Calculated properties

compound & case & theory & remark & result \\
\hline
bare bixbyite In2O3(111) & reaction Hf(NMe2)4 → Hf(NMe2)3* + NMe2* (dissociative adsorption), 1.78 nm² cell & r²SCAN+rVV10 & the saddle covers only a later part of the step & QTAIM (Bader) charge of the reacting In atom at the transition state 1.87 e; QTAIM (Bader) charge of the reacting O atom at the transition state -1.32 e; QTAIM (Bader) charge of the reacting Hf atom at the transition state 2.48 e; QTAIM (Bader) charge of the reacting N atom at the transition state -1.15 e \\
clean InP(110) surface & reaction AsH3(g) → AsH2* + H* (dissociative adsorption; AsH2 goes to the In atom and H to the P atom) at two top atoms that surface each other across a trough (bare In and bare P), 1.47 nm² cell & r²SCAN+rVV10 & charges from the smooth valence density & Bader charge Q_B (reacting In, TS) 0.87 e; Bader charge Q_B (reacting P, TS) -0.75 e; Bader charge Q_B (reacting As, TS) 0.29 e; Bader charge Q_B (reacting H, TS) 0.05 e \\